Simulation summary

Task: estimate the r2SCAN meta-GGA result for YLiSiO4 in P21/c.
Answer: K/G 2.09, longitudinal sound velocity 7.22 km/s, transverse wave speed cT 3.90 km/s, vm 4.35 km/s, ΘD 569 K and κ_min 1.6 W/m·K

Q: What does HSE06 hybrid DFT give for CrMg3H7 in Cmcm?
A: The maximum magnitude of the atomic-sphere moment μ(Cr) is 0.68 Bohr magnetons.